Crystal  Symmetry  System  Method  Energy of substitution [eV]
W2MoTe6  P-6m2  Nb incorporated on the Mo sublattice, 1 out of 4  r2SCAN+rVV10  -0.55